First-principles data

K2P2S6Tl2 in C2/m | r2SCAN+rVV10 | distance to the next valence band 0.05 eV
AuPd2Y in P4/mmm | DFT-r2SCAN | volume 17.8 Å³/atom
KPb2IO6 in P21/c | DFT-r2SCAN | electrons per atom (filled shells, K 3p) 6.0 | band centre from the valence band top (filled shells, K 3p) -11.81 eV | electrons per atom (filled shells, Pb 6s) 1.8 | band centre from the valence band top (filled shells, Pb 6s) -5.35 eV | electrons per atom (filled shells, Pb 6p) 1.0 | band centre from the valence band top (filled shells, Pb 6p) -2.69 eV
As2Mn3O8 in P2_1/c | r2SCAN+U | electrons per atom (filled shells, O 2p) 5.1 | band centre from the valence band top (filled shells, O 2p) -4.01 eV